Calculated properties

gaseous TeCl(NH2)⁻, doublet, anion of: amidochlorotellurium | ωB97X-D3(BJ) | distance between the tellurium and chlorine atoms 2.796 Å | distance between the tellurium and nitrogen atoms 2.086 Å | Cl–Te–N interatomic angle 160 °
gaseous TeCl(NMe2)⁻, doublet, anion of: chloro(dimethylamido)tellurium | ωB97X-D3(BJ) | distance between the tellurium and chlorine atoms 2.792 Å | distance between the tellurium and nitrogen atoms 2.068 Å | Cl–Te–N interatomic angle 167 °
gaseous TeCl(NCO) | PBE0-D3(BJ) | Te-Cl bond length (central atom to ligand) 2.326 Å | Te-N bond length (central atom to ligand) 1.999 Å | intrinsic atomic orbital (IAO) charge of the central Te atom 0.70 e | Bader partial charge on the Te centre 1.01 e
gaseous TeCl⁺, triplet, cation of: tellurium monochloride | ωB97X-D3(BJ) | distance between the tellurium and chlorine atoms 2.210 Å
gaseous TeCl4⁻, doublet, anion of: tellurium tetrachloride | ωB97X-D3(BJ) | r(Te-Cl) (center to ligand) 2.476 Å | smallest angle subtended at tellurium by two bonded chlorine atoms 88 ° | largest angle subtended at Te by two Cl atoms 163 °
gaseous TeCl3⁺, singlet, cation of: tellurium trichloride | ωB97X-D3(BJ) | r(Te-Cl) (center to ligand) 2.241 Å | θ(Cl–Te–Cl) 99 °
gaseous TeCl(OEt)⁺, doublet, cation of: chloro(ethoxo)tellurium | ωB97X-D3(BJ) | distance between the tellurium and chlorine atoms 2.246 Å | distance between the tellurium and oxygen atoms 1.857 Å | Cl–Te–O interatomic angle 102 °
gaseous TeCl(OEt)⁻, doublet, anion of: chloro(ethoxo)tellurium | ωB97X-D3(BJ) | distance between the tellurium and chlorine atoms 2.679 Å | distance between the tellurium and oxygen atoms 2.067 Å | Cl–Te–O interatomic angle 175 °